{"formula": "a-SiO2 with an OH site density of 4.1 sites/nm²", "case": "reaction O-H* + Mn(iPr-amd)2 → O-Mn(iPr-amd)* + HiPr-amd (Mn(iPr-amd)2 = bis(N,N'-diisopropylacetamidinato)manganese) at a full inhibitor layer of (dimethylamino)trimethylsilane (bound by SiMe3(NMe2) + H* → SiC3H9* + C2H7N; 2.8 per nm²), at a gas pressure of 10 Pa, in a 1.45 nm² simulation cell", "xc": "transition-state theory on HSE06-D3(BJ)//r2SCAN+rVV10", "remark": "not checked against measurements; a higher saddle may lie on the way; one patch of a glass that a learned potential made; the slab has a lower form; with estimated vibrations", "lg(r_net / s⁻¹) per site, competing pathways excluded, T = 150 °C": -34.9, "lg(r_net / s⁻¹) per site, competing pathways excluded, T = 250 °C": -29.6, "lg(r_net / s⁻¹) per site, competing pathways excluded, T = 350 °C": -25.9}
{"formula": "amorphous HfO2 bearing 6.7 fluorine atoms per square nanometer", "case": "reaction MoO2Cl2 → MoO2Cl* + Cl* at a full inhibitor layer of (dimethylamino)trimethylsilane (bound by SiMe3(NMe2) + F* → C2H6N* + SiC3H9F; 2.5 per nm²), less one molecule per cell,, at a gas pressure of 10 Pa, in a 1.19 nm² simulation cell", "xc": "transition-state theory on optB88-vdW//r2SCAN+rVV10", "remark": "not checked against measurements; one patch of a glass that a learned potential made; the product can fall back, so it assumes a further step that takes 1 s; the slab has a lower form; with estimated vibrations", "lg(r_net / s⁻¹) per site, competing pathways excluded, T = 250 °C": -5.7, "lg(r_net / s⁻¹) per site, competing pathways excluded, T = 400 °C": -7.3, "lg(r_net / s⁻¹) per site, competing pathways excluded, T = 550 °C": -8.4}
{"formula": "clean TiN(100) surface", "case": "reaction [C2H5S]* + Ru(EtCp)2 → EtCp* + [C2H5S]Ru(EtCp) (Ru(EtCp)2 = bis(ethylcyclopentadienyl)ruthenium) at a full inhibitor layer of diethyl disulfide (bound by Et2S2 → 2 C2H5S*; 2.8 per nm²), less one molecule per cell,, at a gas pressure of 10 Pa, in a 1.78 nm² simulation cell", "xc": "transition-state theory on r2SCAN+rVV10", "remark": "not checked against measurements; from a constrained structure, not a true saddle; the constraint may raise the top; with estimated vibrations", "lg(r_net / s⁻¹) per site, competing pathways excluded, T = 150 °C": -22.8, "lg(r_net / s⁻¹) per site, competing pathways excluded, T = 250 °C": -18.6, "lg(r_net / s⁻¹) per site, competing pathways excluded, T = 350 °C": -15.7}
{"formula": "bare W(110) slab", "case": "reaction [C4H9S]* + WCl5 → Cl* + [C4H9S]WCl4 at a full inhibitor layer of butanethiol (bound by BuSH → C4H9S* + ½ H2; 6.1 per nm²), at a gas pressure of 10 Pa, in a 1.48 nm² simulation cell", "xc": "transition-state theory on rev-vdW-DF2//r2SCAN+rVV10", "remark": "not checked against measurements; a higher saddle may lie on the way; an inhibitor lifts off the surface, over an unknown barrier; from a constrained structure, not a true saddle; includes a rearrangement of the surface; the adsorbed precursor is ionized, so this holds only at about one per cell; the separated products may be too high; the top may be a constrained point on the way into the layer; with estimated vibrations", "lg(r_net / s⁻¹) per site, competing pathways excluded, T = 250 °C": -18.4, "lg(r_net / s⁻¹) per site, competing pathways excluded, T = 400 °C": -14.5, "lg(r_net / s⁻¹) per site, competing pathways excluded, T = 550 °C": -11.9}
{"formula": "bare Ru(0001) slab", "case": "reaction Ru(EtCp)2 → C14H17Ru* + H* (by C-H scission; Ru(EtCp)2 = bis(ethylcyclopentadienyl)ruthenium) at a full inhibitor layer of benzoic acid (bound by PhCOOH → C7H5O2* + ½ H2; 1.9 per nm²), at a gas pressure of 10 Pa, in a 1.57 nm² simulation cell", "xc": "transition-state theory on rev-vdW-DF2//r2SCAN+rVV10", "remark": "not checked against measurements; assumes that the H is carried off; the inhibitors move aside, over an unknown barrier; with estimated vibrations", "lg(r_net / s⁻¹) per site, competing pathways excluded, T = 150 °C": -9.3, "lg(r_net / s⁻¹) per site, competing pathways excluded, T = 250 °C": -7.8, "lg(r_net / s⁻¹) per site, competing pathways excluded, T = 350 °C": -6.8}
{"formula": "bare Cu(111) slab", "case": "reaction [C4H9S]* + Hf(MeCp)2Me2 → Me* + [C4H9S]Hf(MeCp)2Me (Hf(MeCp)2Me2 = dimethylbis(methylcyclopentadienyl)hafnium) at a full inhibitor layer of butanethiol (bound by BuSH → C4H9S* + ½ H2; 6.1 per nm²), at a gas pressure of 10 Pa, in a 1.48 nm² simulation cell", "xc": "transition-state theory on optB88-vdW//r2SCAN+rVV10", "remark": "not checked against measurements; a structure isn't fully relaxed; a surface atom is drawn up, over an unknown barrier; an inhibitor lifts off the surface, over an unknown barrier; from a constrained structure, not a true saddle; its electronic state is in doubt; the final products' energy is unknown; with estimated vibrations", "lg(r_net / s⁻¹) per site, competing pathways excluded, T = 150 °C": -34.9, "lg(r_net / s⁻¹) per site, competing pathways excluded, T = 250 °C": -28.7, "lg(r_net / s⁻¹) per site, competing pathways excluded, T = 350 °C": -24.4}